{"compound": "AlIn₂Zr", "space_group": "I4/mmm, #139", "system": "(100) surface, film 10.3 angstroms in thickness", "method": "PBEsol", "surface energy per unit area [J/m^2]": 1.45}
{"compound": "Cd₃Mg₂S₃Se₂", "space_group": "Imm2, #44", "system": "(100) surface, film 6.2 angstroms in thickness", "method": "MACE-MPA-0 (machine-learned potential)", "surface energy per unit area [J/m^2]": 0.41}
{"compound": "MgMn2O8", "system": "W substituting for Mn in a sheet, 1 in 6", "method": "r2SCAN", "remark": "doubtful: the run may have ended in a false, metastable or unconverged electronic or spin state", "highest spin moment of any atom [μB]": 0.436}
{"compound": "PtPdCaGe₂", "space_group": "I4̄m2, #119", "system": "neutral vacant Ca site (VCa), 25-atom supercell, elemental reference states", "method": "SevenNet-l3i5 (machine-learned potential)", "formation enthalpy [eV]": 2.71}
{"compound": "NbOBr2", "system": "V substituting for Nb in a sheet, 1 in 8", "method": "HSE06", "substitution energy [eV]": 0.75}
{"compound": "CrMo", "space_group": "Fd3̄m, #227", "method": "r2SCAN", "length of lattice vector a [Å]": 6.009, "theoretical density [g/cm^3]": 9.057, "⟨dNN⟩ [Å]": 2.602, "minimum interatomic distance [Å]": 2.602}
{"compound": "RhPCl2", "space_group": "P3m1", "system": "sheet, 3 layers", "method": "HSE06+D3", "remark": "doubtful", "CBM depth below vacuum [eV]": 6.13}
{"compound": "Al₂ZnCu₃", "space_group": "Imma, #74", "method": "r2SCAN", "length of lattice vector a [Å]": 4.165, "length of lattice vector b [Å]": 5.841, "lattice parameter c [Å]": 12.53}
{"compound": "Pd₃Zr", "space_group": "I4/mmm, #139", "system": "neutral vacant Pd site (VPd) (site 2 of 2), 32 atoms/cell", "method": "MS0", "DOS within ~0.4 eV of EF [states/eV per atom]": 0.465}
{"compound": "Ge₄Si", "space_group": "Cm, #8", "system": "substitutional B on the Si site (BSi) (site 2 of 2), 1 out of 6", "method": "r2SCAN", "remark": "doubtful", "substitution energy [eV]": 0.89}
{"compound": "monoclinic MnCoLa₂O₆", "method": "HSE06", "minimum interatomic distance [Å]": 1.898}
{"compound": "Ni₄TiHf", "space_group": "F4̄3m, #216", "system": "neutral vacant Ni site (VNi), 24 atoms/cell", "method": "r2SCAN+SOC", "DOS within ~0.4 eV of EF [states/eV per atom]": 1.001}
{"compound": "Ni₅Pt₄", "space_group": "C2/m, #12", "method": "EAM (force field)", "remark": "without LO-TO splitting", "highest-frequency Γ mode without LO–TO splitting [cm-1]": 243}
{"compound": "Sc₃SiC", "space_group": "Pm3̄m, #221", "method": "r2SCAN+D3(BJ)", "DOS within ~0.4 eV of EF [states/eV per atom]": 0.416}
{"compound": "Sr₂SeBr₂", "space_group": "R3̄m, #166", "system": "isolated sheet, thickness of 3 layers", "method": "vdW-DF-C09", "calculated direct band gap [eV]": 4.028}
{"compound": "beta-cristobalite-type GeO₂", "space_group": "I4̄2d, #122", "system": "(110) surface, film 5.4 angstroms in thickness", "method": "PBEsol", "CBM depth below vacuum [eV]": 5.72}